Simulation summary

Task: estimate the rev-vdW-DF2 result for a single P-for-S substitution in a freestanding 2H-WS2 monolayer strained in plane to εxx = εyy = −2% (remark: depends on the cell's size; a carrier spreads over the cell; such values missed their lab check).
Answer: transition level above valence band (0/-1) 0.50 eV, transition level below conduction band (0/-1) 1.37 eV and transition level relative to the vacuum level (0/-1) -5.34 eV

Q: What does ωB97M-V/SMD//B3LYP-D4 give for aqueous-phase Ge-O bond scission by H3PO4 in the SiGe oxide model cluster Ge(OH)F2-OSiH3 (3 added explicit waters, c(etchant) = 1 mol/L, along the associative path) (remark: this method missed its lab check)?
A: The electronic energy of the reactant complex relative to the separated reactants is -54.9 kJ/mol, the electronic energy of the first transition state relative to the separated reactants (Ge-O forms and H transfer) is -50.7 kJ/mol, the electronic energy of the first intermediate relative to the separated reactants (adduct) is -90.9 kJ/mol, the electronic energy of the second transition state relative to the separated reactants (Ge-O forms) is -64.9 kJ/mol, the electronic energy of the second intermediate relative to the separated reactants (adduct) is -92.7 kJ/mol and the electronic energy of the third transition state relative to the separated reactants (H transfer) is -83.4 kJ/mol.

Task: estimate the r2SCAN on r2SCAN+rVV10 geometries result for the reaction Si-N + HBr → Si-Br + H-N of one molecule with one Si-N bond in amorphous silicon nitride with excess silicon and 13 at.% incorporated H (SiN:H, simulated as Si52N56H16) (for the bond with the lowest-lying transition state identified) (remark: barely checked against measurements; the glass is a bond-switching model; probably about 0.2 eV too low, to judge by coupled cluster on molecules; the molecule may have easier ways to react; the attacked bond doesn't fully break).
Answer: activation barrier (from the molecule's lowest state beside the bond) 0.06 eV

Task: estimate the hybrid DFT (HSE06) result for Mg on Ge's site in alpha-quartz GeO2 (P3121) (in its lowest form at each charge) (remark: the supercell may bias an open shell's anisotropy; not checked against measurements).
Answer: slope of the formation energy with tensile biaxial strain in the (001) plane (charge -1, Fermi level at the valence band top) -61 meV/%, slope of the formation energy with tensile strain under uniaxial stress along [100] (charge -1, Fermi level at the valence band top, minimum over orientations) -37 meV/% and slope of the formation energy with tensile strain under uniaxial stress along [100] (charge -1, Fermi level at the valence band top, maximum over orientations) 3 meV/%

Task: estimate the hybrid DFT (HSE06) result for interstitial Ta in alpha-Al2O3 (R-3c) (charge -1, spin 1, about C1 symmetry, nucleus: O with 4 Al at 1.83 to 1.98 Å, 3.28 Å from the atom with the most spin) (remark: this charge is never the stable one; the ground state is unsure).
Answer: net p spin on the atom (in its PAW sphere) 0.011 electrons

Q: What does hybrid DFT (HSE06) give for Al_{i} in alpha-Ga2O3 (defect charge of +3)?
A: The distance from Al to O (the 6 nearest O) is 1.89 Å, the stretching force constant between Al and O (the 6 nearest O) is 4.5 eV/Å², the distance from Al to Ga (the 2 nearest Ga) is 2.41 Å and the stretching force constant between Al and Ga (the 2 nearest Ga) is 9.9 eV/Å².

Task: estimate the HSE06+rVV10 on r2SCAN+rVV10 geometries result for one Na atom on free-standing pristine monolayer 1H-WSe2, at 6% biaxial tension (remark: the same calculation in r2SCAN+rVV10 missed its lab check).
Answer: binding energy (at its deepest site, against the free atom, positive if bound) 1.70 eV and energy relative to the free atom (at the transition state for passing through) 0.90 eV

Task: estimate the DFT (r2SCAN) result for an O atom (neighbours Zn at 1.92 Å (which has 4 O), In at 2.07 Å (4 O), In at 2.12 Å (6 O), Zn at 2.16 Å (3 O); 2.67 Å from the defect) at an O vacancy with one H 2.2 Å away (charge -1; as H on metal; the missing O was bonded to 1 In, 1 Ga and 2 Zn; the metals nearest to the vacant site are Ga at 1.7 Å, Zn at 1.8 Å, Zn at 2.3 Å, In at 2.4 Å and Zn at 2.9 Å) in amorphous InGaZnO4 (cooled at 3 K/ps) (remark: not checked against measurements; a learned potential made the glass; metals trap two of the electrons, and in HSE06 such forms are almost never as stable as charge +1; without the cell's charged background, about 0.2 eV higher per unit of positive charge; with the core hole its sign may differ).
Answer: initial-state O 1s binding-energy shift (relative to its element's mean in the defect-free film) 0.17 eV and initial-state O 1s binding-energy shift (relative to the same atom without the defect) 0.64 eV

Task: estimate the DD-r2SCAN result for Si_{B} in BN (F-43m, cubic) (net spin moment: 1 μB for charge 0, 0 μB for charge -1) (remark: one charge is never the lowest (negative U)).
Answer: mass-weighted displacement ΔQ between the charge states (0/-1) 2.41 amu^½ Å and largest displacement of an atom between the charge states (0/-1) 0.47 Å

Q: What does DFT (r2SCAN) give for a Zn atom (bonded to 4 O; 3.52 Å from the defect) at an O vacancy (charge 0; the missing O was bonded to 2 Ga and 2 Zn; nearest metals Ga at 1.3 Å, Zn at 1.8 Å, Zn at 2.0 Å, Ga at 2.4 Å and Ga at 3.2 Å) in amorphous mixed oxide of indium, gallium and zinc in the atomic proportions 1:2:1 (remark: such values missed their lab check; a learned potential made the glass; includes a lasting rearrangement of the glass)?
A: The quadrupole coupling C_Q of ⁶⁷Zn is 12.2 MHz and the field-gradient asymmetry η is 0.84.

Q: What does PBE0-D3(BJ)/SMD//B3LYP-D4 give for the aqueous cleavage of the Si-N bond of Si(OPO(OH)2)(OH)2-NHSiH3 (a cluster model of nitride in phosphoric acid) by F⁻ with NH4⁺ (1 M pre-complexed etchant, +3 explicit H2O, associative route) (remark: this method missed its lab check; a deeper minimum may come first, from which it would be higher; ωB97M-V's Si-N barriers are far below those from measured etch rates)?
A: The Gibbs energy barrier at 25 °C (largest rise from the reactants or any minimum reached first) is 42.9 kJ/mol and the log10 of the Eyring rate per bond in s⁻¹ (25 °C, 1 mol/L of preassociated etchant) is 5.3.

Q: What does PBEsol + non-self-consistent spin-orbit coupling on rescaled r2SCAN geometries give for a free-standing 0.42 nm thick (110) film of AuAl2 (Fm-3m) (2 atomic layers)?
A: The density of states at the Fermi level is 0.360 states/(eV atom).

Q: What does DFT-PBEsol give for ZnS (P63mc, hexagonal) (B4 structure, tensile axis ∥ [2-1-10], uniaxial stress state)?
A: The true tensile stress (at 15% tensile strain) is 9.88 GPa, the true tensile stress (at 17.5% tensile strain) is 10.6 GPa, the true tensile stress (at 20% tensile strain) is 11.1 GPa, the true tensile stress (at 22.5% tensile strain) is 11.4 GPa, the true tensile stress (at 25% tensile strain) is 11.5 GPa and the true tensile stress (at 27.5% tensile strain) is 11.4 GPa.

Task: estimate the PBEsol ΔSCF on r2SCAN geometries result for Rh_{Ga} in wurtzite GaN (P63mc, hexagonal) (charge +2, atom: Rh with 4 N at 1.92 to 1.95 Å, part of the defect) (remark: such values missed their lab check, which had only other elements; less sure, as charge may have moved towards the hole).
Answer: core-level Rh 3d binding-energy shift (relative to interstitial Rh at charge -1) 5.31 eV

Q: What does r2SCAN with HSE06 band edges give for Re on Mg's site in MgZnO2 (Pmc21) (an ordered alloy) (remark: spin-orbit coupling matters here, and is left out; less sure for a partly filled d or f shell; a charge may not be stable; the host's gap may be too narrow)?
A: The transition level above valence band (+2/+1) is 2.99 eV, the transition level below conduction band (+2/+1) is 0.88 eV, the transition level above valence band (+1/0) is 3.12 eV and the transition level below conduction band (+1/0) is 0.74 eV.

Task: estimate the optB86b-vdW on r2SCAN geometries result for Sc on Si's site in WSi2 (I4/mmm) (rich limits set by the pure elements or spontaneous vacancies, ignoring other compounds) (remark: not checked against measurements; may not be converged with the cell's size).
Answer: solution energy (W-rich, Sc from bulk Sc) 0.56 eV and solution energy (Si-rich, Sc from bulk Sc) 1.02 eV